[LAK on r2SCAN geometries] amorphous InGaZnO4, O atom (bonded to 2 Ga and 1 Zn; 3.49 Å from the defect) at an O vacancy (charge 0; the missing O was bonded to 1 In, 1 Ga and 2 Zn; nearest metals In at 1.7 Å, Ga at 1.7 Å, Zn at 2.4 Å, Zn at 2.8 Å and In at 3.6 Å) (remark: such values missed their lab check; a learned potential made the glass): nuclear quadrupole coupling constant C_Q of ¹⁷O = -4.87 MHz
[r2SCAN+rVV10] dried amorphous SiO2, with strained, exposed Si and 1.4 free OH per nm², surface Si atom (bonded to H and 3 O; 1.4 Å below the adsorbate-free surface's top heavy atom) beside reacted SiH3(NiPr2) (split into C6H16NSi (on O) and H (on Si)), coverage 0.69 per nm² (remark: one small patch, and a learned potential made the glass; the surface is metastable, as it has a lower form; other products may be lower): bond length d(Si-H) = 1.47 Å, distance from Si to its nearest bonded O neighbour = 1.62 Å, maximum Si–O bond length = 1.64 Å